First-principles data

| Crystal | System | Method | Remark | E_seg relative to a substitutional site in bulk NiAl (negative if bound) [eV] |
|---|---|---|---|---|
| P substituting for Al at the Σ9 (221)[1-10] symmetric tilt grain boundary in CsCl-type NiAl | substituting for Al 2.3 Å from the boundary plane, one solute atom per 0.74 nm² | r2SCAN | not checked against measurements | -0.86 |